Simulation summary

With r2SCAN+rVV10, we obtain for Ag2WS4 (I-42m) a volume per atom of 24 A^3/atom.